GGA-PBEsol predicts that cobalt substituting for copper in MoSi2-type CuHf$_2$ (under -0.8% of biaxial strain in the (001) plane, 1 in 9) has a density of states N(E) averaged over approximately E$_F$ ± 0.4 eV of 0.589 states/eV per atom.